Simulation summary

Compound, Method, Remark, Result
P-3m1 Hf2N2S(0001) on I41/amd GdVO4(100), r2SCAN+rVV10 with HSE06 band edges, 4f levels left out, barrier height for holes going from Hf2N2S to GdVO4 2.94 eV; barrier height for electrons going from GdVO4 to Hf2N2S 0.233 eV
R-3m NaTlO2(10-14) on F-43m ZnSe(110), r2SCAN+rVV10 with HSE06 band edges, -, barrier height for holes going from NaTlO2 to ZnSe -1.65 eV; barrier height for electrons going from ZnSe to NaTlO2 -2.16 eV
GdNbO4 (010)/CaMg2As2 (0001) stack, r2SCAN+rVV10 with HSE06 band edges, 4f levels left out, barrier height for holes going from GdNbO4 to CaMg2As2 -4.63 eV; barrier height for electrons going from CaMg2As2 to GdNbO4 -1.29 eV
Bi2SiO5 (110)/RbTmO2 (10-11) stack, r2SCAN+rVV10 with HSE06 band edges, 4f levels left out, barrier height for holes going from Bi2SiO5 to RbTmO2 -0.343 eV; barrier height for electrons going from RbTmO2 to Bi2SiO5 -1.72 eV
CdZnTe2 (100) [zincblende (110)]/CaPtF6 (01-12) stack, r2SCAN+rVV10 with HSE06 band edges, -, barrier height for holes going from CdZnTe2 to CaPtF6 3.91 eV; barrier height for electrons going from CaPtF6 to CdZnTe2 0.790 eV
"orthorhombic SrZrO3 (001)/BaSnO3 (110) stack, lattice match 2", r2SCAN+rVV10 with HSE06 band edges, -, barrier height for holes going from SrZrO3 to BaSnO3 0.159 eV; barrier height for electrons going from BaSnO3 to SrZrO3 2.88 eV
Ar (110)/KLaS2 (10-14) stack, r2SCAN+rVV10 with HSE06 band edges, -, barrier height for holes going from Ar to KLaS2 -5.62 eV; barrier height for electrons going from KLaS2 to Ar 1.35 eV
MgF2 (110)/YBO3 (100) stack, r2SCAN+rVV10 with HSE06 band edges, -, barrier height for holes going from MgF2 to YBO3 -2.45 eV; barrier height for electrons going from YBO3 to MgF2 0.0596 eV